According to DFT-r2SCAN, CsZnMnF6 (Imma) has a net magnetic moment μ of 0.00 μB/atom.
According to DFT-r2SCAN, LaPtH3 (Cmcm) has a net magnetic moment μ of 0.00 μB/atom.
According to r²SCAN+D4, orthorhombic mercury selenide (HgSe) (#62) has a net magnetic moment μ of 0.00 μB/atom.
At the r²SCAN+rVV10 level, cubic Cs2SbICl6 (#225) shows a net magnetic moment μ of 0.00 μB/atom.
According to DFT-r2SCAN, tetragonal Mn3Ni4Al (#123) (remark: the magnetic order is undecided) has a net magnetic moment μ of 0.00 μB/atom.
At the DFT-r2SCAN level, Eu2Pd2Cd (Immm) shows a net magnetic moment μ of 2.89 μB/atom.
According to DFT-r2SCAN, trigonal Rb3Bi2F9 (#164) has a net magnetic moment μ of 0.00 μB/atom.
According to DFT-PBE, BeB2 (R-3m) has a net magnetic moment μ of 0.00 μB/atom.
At the r²SCAN+U level, orthorhombic La2MnO4 (#64) shows a net magnetic moment μ of 0.00 μB/atom.
At the DFT-r2SCAN level, trigonal Nd2Zn4Ga2As7 (#164) (remark: 4f moments left out) shows a net magnetic moment μ of 0.00 μB/atom.
At the DFT-r2SCAN level, tetragonal Cu2FeRuS4 (#121) shows a net magnetic moment μ of 0.00 μB/atom.
At the DFT-r2SCAN level, tetragonal ScPt5P (#123) shows a net magnetic moment μ of 0.00 μB/atom.
According to r²SCAN+U, monoclinic CuCoMnF6 (#15) has a net magnetic moment μ of 0.78 μB/atom.
At the r²SCAN+rVV10 level, orthorhombic KAgSe (#62) shows a net magnetic moment μ of 0.00 μB/atom.
According to rev-vdW-DF2, tetragonal Pt2SI2 (#141) has a net magnetic moment μ of 0.00 μB/atom.
At the DFT-r2SCAN level, LiCuFe2S4 (P-1) shows a net magnetic moment μ of 0.00 μB/atom.